DFT results

According to DFT (PBEsol), a (110) slab of Ti2WAl intermetallic (space group #123) (11.4 Å film) has a density of states within about 0.2 eV of the Fermi energy of 0.893 states/eV per atom.
At the DFT (r2SCAN) level, a (0001) slab of V3Ru2Fe2 intermetallic (space group #166) (17.7 Å film) (remark: doubtful) shows a density of states within about 0.2 eV of the Fermi energy of 0.692 states/eV per atom, a spin polarisation in the vicinity of the Fermi level of -3.94 % and a largest on-site spin moment of 2.880 μB.
At the DFT (PBEsol) level, a (110) slab of TiMoSn intermetallic (space group #139) (8.9 Å film) shows a density of states within about 0.2 eV of the Fermi energy of 0.951 states/eV per atom.
According to HISS+SOC, lanthanum nickel aluminum germanide (La2NiAl4Ge2) (space group #139) has a density of states within about 0.2 eV of the Fermi energy of 0.353 states/eV per atom.
At the OFR2 level, a (101) slab of titanium zinc antimonide (Ti5ZnSb2) (space group #140) (11.4 Å film) shows a density of states within about 0.2 eV of the Fermi energy of 1.025 states/eV per atom.
According to OFR2, a (100) slab of PdAu3In2 intermetallic (space group #12) (12.0 Å film) has a density of states within about 0.2 eV of the Fermi energy of 0.329 states/eV per atom.
According to DFT (r2SCAN), a (001) slab of zirconium gold carbide (Zr2AuC) (space group #63) (7.0 Å film) has a density of states within about 0.2 eV of the Fermi energy of 0.844 states/eV per atom.
At the DFT (r2SCAN) level, a (111) slab of MoZn3 intermetallic (space group #221) (6.6 Å film) shows a density of states within about 0.2 eV of the Fermi energy of 0.863 states/eV per atom.
According to HSE12s, PdAuSn intermetallic (space group #107) has a density of states within about 0.2 eV of the Fermi energy of 0.295 states/eV per atom and a Fermi velocity averaged over the Fermi surface of 11.06 10⁵ m/s.
At the DFT (r2SCAN) level, a (11-20) slab of FeCo4Ni intermetallic (space group #156) (7.4 Å film) (remark: doubtful: two programs disagree under PBEsol) shows a density of states within about 0.2 eV of the Fermi energy of 0.758 states/eV per atom.
At the hybrid DFT (HSE06) level, a (110) slab of tantalum niobium silicide (TaNbSi) (space group #69) (4.4 Å film) shows a density of states within about 0.2 eV of the Fermi energy of 0.465 states/eV per atom.
According to DFT (r2SCAN), a (101) film of V5W4Ru (about 9 Å thick ({510} on the underlying cubic axes), with Nb for the outermost V) has a density of states within about 0.2 eV of the Fermi energy of 0.853 states/eV per atom.